When a C atom (bonded to 3 H and C) of intact adsorbed EtNH2 on bare NiAl(110) (coverage 1.08 per nm²) is calculated with r2SCAN ΔSCF on r2SCAN+rVV10 geometries (remark: not checked against measurements), the initial-state part of the C 1s shift (relative to C bonded to 3 H and C in gaseous EtNH2, after adding the adsorbate-free surface's work function) is 1.74 eV.
When an O atom (bonded to 2 Ga and 2 Zn; 2.51 Å from the defect) at interstitial H (charge -1; as H on metal; nearest metals Zn at 1.7 Å, Ga at 1.8 Å, Zn at 2.6 Å, Ga at 2.7 Å and Zn at 2.7 Å) in gallium zinc oxide (amorphous, 1 Ga per 1 Zn) is calculated with LAK on r2SCAN geometries (remark: such values missed their lab check; a learned potential made the glass; usually not the lowest form at this charge), the ¹⁷O quadrupole coupling constant (C_Q) is 3.14 MHz.
We ran r2SCAN molecular dynamics on the recoil ejection of MoCl from the surface of (100)-oriented molybdenum with 1.3 × 10¹⁴ chlorine atoms/cm² added to its bare surface (single trajectory, E_recoil = 8.232 eV, whole-group kick of MoCl (shared ligands counted) outward along the surface normal, 9 Mo-Mo + 1 Cl-Mo anchoring bonds, Mo depth 2.11 Å below the highest atom, 0.79 nm² cell at 0 K) and found that its largest force drawing MoCl back toward the surface is 4.13 eV/Å, its Δz of MoCl at F_max is 0.62 Å, its polar emission angle of MoCl on clearing the surface is 38 degrees, its surface-parallel component of the MoCl translational energy at escape is 0.18 eV, its kinetic part of the MoCl rovibrational energy at escape is 0.23 eV and its slab kinetic energy as MoCl clears the surface is 0.35 eV.
We ran PBEsol on HSE06 geometries on a tin–magnesium defect pair (SnC–MgC) in cubic diamond (carbon) (charge -1, spin 1/2, about C1 symmetry, nucleus: Mg with 9 C at 1.82 to 2.07 Å and 1 Sn at 2.30 Å, part of the defect, 1.82 Å from the atom with the most spin) (remark: the sign means little, as η is near 1) and found that its ²⁵Mg quadrupolar coupling constant CQ is -10.8 MHz.
We ran r2SCAN molecular dynamics on the recoil ejection of TiCl3 from the surface of (100)-oriented TiN with 16.8 × 10¹⁴ chlorine atoms/cm² added to its bare surface (single trajectory, recoil energy 2.662 eV, whole TiCl3 group kicked along the outward surface normal, 3 Ti–Cl bonds to the surface, group's Ti atom 1.69 Å below the topmost atom, 0.71 nm² cell, 0 K) (remark: may be off, as the trajectory didn't conserve energy well) and found that its attractive force drawing TiCl3 back to the surface after 30.45 fs is 2.05 eV/Å, its attractive force drawing TiCl3 back to the surface after 66.94 fs is 1.94 eV/Å, its attractive force drawing TiCl3 back to the surface after 131.5 fs is 0.72 eV/Å, its attractive force drawing TiCl3 back to the surface after 235.36 fs is -0.09 eV/Å and its attractive force drawing TiCl3 back to the surface after 330.79 fs is 0.02 eV/Å.
When a Ga atom (with a share of the trapped electrons; neighbours O at 1.88, 2.01, 2.04 and 2.34 Å; nearest metal Ga at 2.64 Å; 1.67 Å from the defect) at an O vacancy (charge 0; the missing O was bonded to 3 Ga; nearest metals Ga at 1.7 Å, Ga at 1.7 Å, Ga at 2.1 Å, Ga at 3.1 Å and Ga at 3.2 Å) in glassy Ga2O3 is calculated with LAK on r2SCAN geometries (remark: such values missed their lab check; a learned potential made the glass), the ⁷¹Ga NMR quadrupolar coupling parameter C_Q is -28.0 MHz and the EFG asymmetry parameter η is 0.20.
We ran r2SCAN+rVV10 on the originally adsorbate-free (111) facet of bixbyite Y2O3 after an uptake of 6.2 HBr per nm² (A = 1.94 nm² per surface cell) (remark: a rebuilt layer, which a real surface needn't reach; from a provisional projection) and found that its ⟨ICOHP⟩ of intact Y–O back bonds, before modification, surface Y sites taking up 1 added Br is -3.66 eV and its post-modification mean ICOHP of surviving back bonds to O at surface Y bonded to 1 added Br is -3.29 eV.
We ran HISS on substitutional antimony on the hafnium site (SbHf) in hafnium zirconate (Pc) (M_tot = 0 μ_B at q = +1, M_tot = 1 μ_B at q = 0) (remark: one charge is never the lowest (negative U); this method missed its lab check) and found that its (+/0) thermodynamic transition level above the valence band edge is 4.37 eV and its (+/0) thermodynamic transition level below the conduction band edge is 2.12 eV.
We ran DFT (r2SCAN) on an O vacancy near the interface of SiO2 on Si-strained Si0.75Ge0.25(001) (within amorphous SiO2 at 4.2 Å from interface 1, bonded neighbors of site: 2 Si, EF − EV(Si0.75Ge0.25) = 0, vs. molecular O2) (remark: one site in one model; not checked against measurements) and found that its ΔHf (q = 0) is 5.52 eV.
We ran transition-state theory on PBEsol with r2SCAN+rVV10's prefactor on a single Na adatom on bare anatase TiO2(101) (remark: the same calculation in r2SCAN+rVV10 missed its lab check on barriers) and found that its hopping rate per path in the second easiest direction at 25 °C is 0.00032 s⁻¹, its hopping rate per path in the second easiest direction at 100 °C is 0.64 s⁻¹, its hopping rate per path in the second easiest direction at 250 °C is 3600 s⁻¹ and its hopping rate per path in the second easiest direction at 400 °C is 440000 s⁻¹.
We ran DD-PBE0 on HSE06 geometries on a niobium–barium defect pair (NbHf–BaHf) in monoclinic hafnium dioxide (P2_1/c) (charge -2, spin 1/2, about C1 symmetry, nucleus: Nb with 7 O at 1.92 to 2.38 Å, part of the defect and with the most spin) (remark: not checked against measurements) and found that its eQV_zz/h of the ⁹³Nb nucleus is -103 MHz.
When a C atom (in C4H10AlO; bonded to H, O and 2 C) of the adsorbed product of the step AlMe2(OiPr) → AlMe(OiPr)* + Me* on pristine (10-10)-oriented slab of wurtzite-phase ZnO (at a coverage of 0.75/nm²) is calculated with r2SCAN ΔSCF on r2SCAN+rVV10 geometries (remark: its lab check passed, but had no case like this; the product may have lower forms), the C 1s core-level binding energy (CLBE, from the surface's pre-adsorption vacuum level, aligned to one measured peak) is 291.61 eV.
When substitutional calcium on the lanthanum site (CaLa) in rhombohedral lanthanum aluminum oxide (R-3c) (most stable geometry for each charge state) is calculated with HSEsol (remark: rough, as the host's stress is far from linear; not checked against measurements), the pressure coefficient of the (+1/0) charge transition level with respect to the valence band edge is -2 meV/GPa and the linear pressure coefficient of E_CBM − ε(+1/0) is -9 meV/GPa.
When an added N atom (bonded to 3 Si at 1.83 to 1.84 Å; 1.2 Å into the Si from the interface) at a Si dangling bond (backed by three Si) with N in place of the Si (charge 0; 1.2 Å into the Si from the interface) in a stack of HfO2/Si(001) stack is calculated with r2SCAN ΔSCF on HSE06 geometries (remark: atoms' shifts narrowly missed their lab check; one small model of the interface), the N 1s peak position in binding energy (zero at the Si VBM, one-point experimental calibration) is 397.03 eV.
When intact adsorbed HCOOH on clean GaAs(110) (at a coverage of 0.74/nm²) is calculated with r2SCAN on r2SCAN+rVV10 geometries, the ΔE_vac relative to the adsorbate-free surface is -0.42 eV.
We ran PBEsol ΔSCF on r2SCAN+rVV10 geometries on a C atom (bonded to 3 H and Si; one of 6 alike) of intact adsorbed SiMe3(NHSiMe3) on clean (0001) surface of hexagonal La2O3 (at a coverage of 0.83/nm²) (remark: its lab check passed, but had no case like this; a little less sure, as it converged slowly) and found that its C 1s core-level binding energy (CLBE, from the surface's pre-adsorption vacuum level, aligned to one measured peak) is 289.14 eV.
We ran DFT (r2SCAN) on silicon-doped Hf0.75Zr0.25O2 in the polar Pca2_1 phase, Si on 6.25% of cation sites (no applied stress, random alloy modelled by one Hf23Zr7Si2O64 SQS, single-domain, axis convention: 1 the longest axis, 3 parallel to P on the fluorite-referenced branch) (remark: not checked against measurements; uncertain, as one strain is very soft) and found that its piezo coefficient d33 is -5.0 pm/V, its piezo coefficient d31 is -12.0 pm/V, its piezo coefficient d32 is 0.8 pm/V, its piezo coefficient d15 is -22.9 pm/V and its piezo coefficient d24 is 8.0 pm/V.
We ran r2SCAN with HSE06 band edges + a hydrogenic model with r2SCAN's band mass on S on P's site in Ga3AlP4 (P-43m) (an ordered alloy) (remark: this method missed its lab check) and found that its (+/0) thermodynamic transition level above the valence band edge is 2.25 eV and its (+/0) thermodynamic transition level below the conduction band edge is 0.04 eV.
We ran DFT (PBEsol) on the band of the Ge-P stretch of PH2 bonded to Ge (one mode per cell) at the reacting site after the step PH3(g) → PH2* + H* (at two bonded surface atoms (bare Ge and bare Ge)) on Si(110) surface with all other sites capped by H (A_cell = 1.3 nm²) (remark: not checked against measurements; the product may have lower forms) and found that its IR intensity per cell from the dynamic dipole normal to the surface is 0.7 km/mol.
When (CH3)2NNH2 adsorbed on Ir(111) precovered with 1.9 (MeCp) per nm² (1.61 nm² cell) is calculated with rev-vdW-DF2 (remark: this method missed its lab check on clean surfaces; the clean surface's cell may differ in width), the adsorption energy difference from the bare surface (positive if weaker) is 0.51 eV.
We ran r2SCAN molecular dynamics on the recoil ejection of O from the surface of bare m-ZrO2(-111) surface (kick 25° from the outward normal at a random open azimuth to the outermost O, which has 2 O-Zr bonds to the surface, 1.33 nm² cell at 0 K, single trajectory after a 13.18 eV recoil) and found that its potential energy gained by the system at time 5.11 fs is 1.76 eV, its potential energy gained by the system at time 9.92 fs is 3.98 eV, its potential energy gained by the system at time 16.31 fs is 5.85 eV, its potential energy gained by the system at time 23.44 fs is 6.92 eV, its potential energy gained by the system at time 32.38 fs is 7.76 eV and its potential energy gained by the system at time 44.7 fs is 8.57 eV.
We ran RPBE on rescaled r2SCAN geometries on a free-standing 1.14 nm thick (111) film of TaN (Fm-3m) (9 atomic layers, both faces Ta-terminated, 300 K, current along [1-21]) (remark: not checked against measurements) and found that its G_ball/W is 13.9 G₀/nm, its ballistic conductance per unit cross-sectional area is 0.936 ×10¹⁵ S/m², its ballistic conductance per unit area relative to bulk is 0.576 and its bulk-normalized conductivity (CRTA, same τ as bulk) is 0.343.
When RP-phase Sr4Hf3O10 ((001)-oriented film under +2% biaxial strain, space group P21/c, axes of the ideal Ruddlesden-Popper cell with a ≤ b) is calculated with PBEsol on r2SCAN+rVV10 geometries (remark: not checked against measurements; the Ruddlesden-Popper cell can't hold tilts that may lower it), the mean Born effective charge Z*aa of Sr is 2.45 e, the average Sr Born charge Z* parallel to b is 2.45 e, the site-averaged BEC of Sr along c is 2.56 e, the mean Born effective charge Z*aa of Hf is 5.61 e, the average Hf Born charge Z* parallel to b is 5.61 e and the site-averaged BEC of Hf along c is 5.45 e.
We ran HSE06-D3(BJ)//r2SCAN+rVV10 on the etch step (*N)2(*NH)SiH + HF(g) → (*N)(*NH)SiHF + *NH (HF breaking the Si-N back bond (to *N)) on β-Si3N4(0001) with 6.0 Si-H and 6.0 NH per nm² (1.50 nm² cell) (remark: not checked against measurements) and found that its ΔE_ads prior to reaction (< 0 when bound) is -0.46 eV, its E(product) − E(separated reactants) is 0.05 eV and its relative energy of the product at the best site found (separated reactants as zero) is -0.34 eV.